First-principles data

YCu₂Al₃ (space group No. 191)
functional: GGA-PBEsol
ΔHf: -0.45 eV per atom

ordered SrPtSi₂.₅Ge₀.₅ (space group No. 38)
functional: GGA-PBEsol
ΔHf: -0.72 eV per atom

Sb2BiPTe2Se4 (space group Cm)
functional: GGA-PBEsol
remark: doubtful: it includes the strain energy of another functional's geometry
ΔHf: -0.14 eV per atom

Bi₃SbP₄S₄ (space group No. 1)
functional: r2SCAN+D3(BJ)
ΔHf: -0.12 eV per atom